Simulation summary

crystal; space group; case; functional; result
NOTi₆; R3̄; Vac_N⁰, 32-site supercell; PBEsol; near-Fermi-level density of states (DOS, window half-width ≈ 0.4 eV) 0.761 states/eV per atom
C₂Nb₃P₂Ti; P3m1; Bi_P (next to 3 Nb and 3 Ti), 1 of 8 replaced; BEEF-vdW; near-Fermi-level density of states (DOS, window half-width ≈ 0.4 eV) 0.312 states/eV per atom
Zr8C4O; P-4m2; Si substituting for C (site 3 of 3), 1 in 8; BLYP; near-Fermi-level density of states (DOS, window half-width ≈ 0.4 eV) 0.590 states/eV per atom
GeY₂; P31m; Vac_Ge⁰ (site 2 of 2), 27-site supercell; HSE06; near-Fermi-level density of states (DOS, window half-width ≈ 0.4 eV) 0.912 states/eV per atom
PdAu3Ag5Sn3; P3m1; neutral Pd vacancy, 48-atom cell; GAM; near-Fermi-level density of states (DOS, window half-width ≈ 0.4 eV) 0.337 states/eV per atom
ordered TaSe₁.₅S₁.₅; Pm; -; rev-vdW-DF2; "near-Fermi-level density of states (DOS, window half-width ≈ 0.4 eV) 0.182 states/eV per atom; TaSe₃–TaS₃ mixing energy (P21/m endmembers as reference) 9.292 meV per atom"
ordered GaAs₀.₃₇₅Sb₀.₆₂₅; P1; Vac_As⁰ (site 1 of 3), 32-site supercell; r²SCAN; near-Fermi-level density of states (DOS, window half-width ≈ 0.4 eV) 0.108 states/eV per atom
FeOsRu₂Ta₁₂; Cm; -; r2SCAN+rVV10; near-Fermi-level density of states (DOS, window half-width ≈ 0.4 eV) 0.577 states/eV per atom
L12 Ir₃V; -; Zr_V, dopant: Zr, 12.5%; HSE06; near-Fermi-level density of states (DOS, window half-width ≈ 0.4 eV) 0.337 states/eV per atom
Fe₃Ni₄Pt; I4/mmm; Vac_Fe⁰ (next to 4 Fe and 8 Ni), 32-site supercell; r2SCAN+rVV10; "near-Fermi-level density of states (DOS, window half-width ≈ 0.4 eV) 0.550 states/eV per atom; spin polarization ratio near the Fermi energy -48.60 %; net magnetic moment of the simulation cell (spin only) 46.98 μB; maximum local spin moment 3.251 μB"
Cu₈In₃Mg; P3m1; Vac_In⁰ (next to 12 Cu, 3 In and 1 Mg), 36-site supercell; r2SCAN+SOC; near-Fermi-level density of states (DOS, window half-width ≈ 0.4 eV) 0.311 states/eV per atom
SeTe₃TiZr; Pm; Fe_Ti, dopant: Fe, 25%; rVV10; "near-Fermi-level density of states (DOS, window half-width ≈ 0.4 eV) 0.514 states/eV per atom; spin polarization ratio near the Fermi energy -12.97 %; net magnetic moment of the simulation cell (spin only) 1.508 μB; maximum local spin moment 1.779 μB"
AlNiTh; P31m; Pb_Al, 1 of 9 replaced; PBEsol; near-Fermi-level density of states (DOS, window half-width ≈ 0.4 eV) 0.616 states/eV per atom
FeHfIn₅; Pmmm; Vac_Hf⁰, 28-site supercell; optPBE-vdW; "near-Fermi-level density of states (DOS, window half-width ≈ 0.4 eV) 0.533 states/eV per atom; net magnetic moment of the simulation cell (spin only) 0.000 μB; maximum local spin moment 1.888 μB"
AgAl₃Ni₂; P3m1; Vac_Ni⁰ (6-fold site), 24-site supercell; HSE06; near-Fermi-level density of states (DOS, window half-width ≈ 0.4 eV) 0.348 states/eV per atom
BaGaO₈P₂; C2/m; Si_P, 1 of 6 replaced; HSE12s; near-Fermi-level density of states (DOS, window half-width ≈ 0.4 eV) 0.483 states/eV per atom